Computed values

bare (111)-oriented bixbyite In2O3 surface, etch step HCl(g) → Cl (on 2 In) + H (on 1 O) (HCl splitting its H-Cl bond, starting over In and O), supercell cross-section 1.78 nm²
functional: RPBE//r2SCAN+rVV10
remark: not checked against measurements
ΔE_rxn from isolated reactants to product: -1.88 eV